r²SCAN+rVV10 gives Pt₃ThB₂ (P6/mmm) a net magnetic moment μ of 0.0 Bohr magnetons per atom.
PBE predicts that AuBe5-type Ni₅Zr has a net magnetic moment μ of 0.1 Bohr magnetons per atom.
r2SCAN gives Na7O2Cl3 (I4/mmm) a net magnetic moment μ of 0.0 Bohr magnetons per atom.
r²SCAN+rVV10 gives NiBaN (P4₂/mmc) a net magnetic moment μ of 0.0 Bohr magnetons per atom.
r²SCAN+rVV10 predicts that OsBaO₅ (R32) has a net magnetic moment μ of 0.0 Bohr magnetons per atom.
r²SCAN+rVV10 gives ZrScTe₄ (P2/m) a net magnetic moment μ of 0.0 Bohr magnetons per atom.
r2SCAN gives Rh₃PrB₂ (P6/mmm) (remark: 4f moments left out) a net magnetic moment μ of 0.0 Bohr magnetons per atom.
r²SCAN+rVV10 predicts that CaLi (Pm3̄m) has a net magnetic moment μ of 0.0 Bohr magnetons per atom.
r²SCAN+rVV10 predicts that ScSiCl (P4/nmm) has a net magnetic moment μ of 0.0 Bohr magnetons per atom.
PBEsol predicts that Ti2Ag2N (P-3m1) has a net magnetic moment μ of 0.0 Bohr magnetons per atom.
r2SCAN predicts that GdCs₅O₄ (P2₁) (remark: the magnetic order is undecided) has a net magnetic moment μ of 0.7 Bohr magnetons per atom.
r2SCAN predicts that NdYTe3 (Cmcm) (remark: 4f moments left out) has a net magnetic moment μ of 0.0 Bohr magnetons per atom.